DFT results

formula & theory & remark & singlet–triplet gap (ES − ET) [kJ mol⁻¹] \\
\hline
gaseous RuH(OH)Cl4 & PW6B95-D3(BJ)//ωB97X-V & the singlet is spin-contaminated, so the true gap may be twice this; a structure keeps a stray imaginary mode; spin-contaminated; a species has a lower, rearranged form & 6.3 \\
gaseous Mo(SiCl3)Br3 & PW6B95-D3(BJ)//ωB97X-D3(BJ) & the singlet is spin-contaminated, so the true gap may be twice this & 31.7 \\
gaseous Mo(CH3O)Br3 & PBE0-D3(BJ)//ωB97X-D3(BJ) & the singlet is spin-contaminated, so the true gap may be twice this & 33.6 \\
gaseous Mo(SiH2Br)Br3 & ωB97M-V//ωB97X-D3(BJ) & the singlet is spin-contaminated, so the true gap may be twice this & 37.7 \\
gaseous Mo(SiBrCl2)Br3 & PW6B95-D3(BJ)//ωB97X-D3(BJ) & the singlet is spin-contaminated, so the true gap may be twice this & 31.7 \\
gaseous Mo(CH3CH2O)Cl3 & PW6B95-D3(BJ)//ωB97X-D3(BJ) & the singlet is spin-contaminated, so the true gap may be twice this & 31.7 \\